Calculated properties

amorphous InGaZnO_x (In/Ga/Zn molar ratio 2/1/2), In atom (bonded to 5 O at 2.06 to 2.34 Å), quenched sample no. 4, free of defects | r2SCAN meta-GGA (remark: such values missed their lab check, which had only other elements; a learned potential made the glass) | quadrupole coupling C_Q of ¹¹⁵In: -190 MHz | field-gradient asymmetry η: 0.44